DFT results

Compound, Space group, Functional, Remark, Bulk over shear modulus, Longitudinal sound speed [km/s], Transverse sound speed [km/s], Mean sound speed [km/s], Debye temperature [K], Minimum lattice thermal conductivity [W/(m K)]
VFeCo2, P4/mmm, r2SCAN, "metallic, and in good metals electrons carry most of the heat", 2.06, 6.18, 3.36, 3.74, 497, 1.4
PtLa2SrO6, "P2_1/c, monoclinic", r2SCAN, -, 3.12, 5.16, 2.45, 2.75, 335, 0.93
Cu2MoO7Se, "P2_1/c, monoclinic", r2SCAN+rVV10, -, 2.32, 4.58, 2.39, 2.68, 337, 0.93
ZrHfSc2As4, "P2/m, monoclinic", r2SCAN, "metallic, and in good metals electrons carry most of the heat", 1.61, 5.43, 3.16, 3.51, 384, 0.88